First-principles data

[r2SCAN molecular dynamics] clean Pt(111), one impact of a neutral 6.8 eV Xe atom, incident at 45° from the normal, on a line that passes 0.88 Å from Pt at the top and 1.29 Å from Pt at the top, slab at 0 K, depths below the host's highest atom, negative above it (remark: one trajectory, not a mean): instantaneous slab kinetic energy (t = 362.4 fs) = 1.70 eV
[r2SCAN molecular dynamics] clean W(100), one impact of a neutral 15 eV He atom, incident along the normal, on a line that passes 1.81 Å from W at the top and 1.89 Å from W at the top, slab at 0 K, depths below the host's highest atom, negative above it (remark: one trajectory, not a mean): instantaneous slab kinetic energy (t = 0.5 fs) = 0.00 eV, instantaneous slab kinetic energy (t = 2.9 fs) = 0.00 eV, instantaneous slab kinetic energy (t = 5.4 fs) = 0.00 eV, instantaneous slab kinetic energy (t = 7.8 fs) = 0.00 eV, instantaneous slab kinetic energy (t = 10.4 fs) = 0.00 eV, instantaneous slab kinetic energy (t = 13.2 fs) = 0.01 eV
[r2SCAN molecular dynamics] Si(100)-(2×1) surface with all dimers doubly occupied by F (one per dimer atom), one impact of a neutral 25 eV Ar atom, incident along the normal, aimed at a point 0.1 Å from the highest atom, which is F, on a line that passes 0.11 Å from F 1.5 Å above the top and 0.60 Å from Si at the top, slab at 0 K, depths below the host's highest atom, negative above it (remark: one trajectory, not a mean): instantaneous slab kinetic energy (t = 483.3 fs) = 5.96 eV